First-principles data

When Ba2CaZn3O3S3 [R3] is calculated with DFT-PBEsol, the volume per atom is 19.3 Å^3/atom.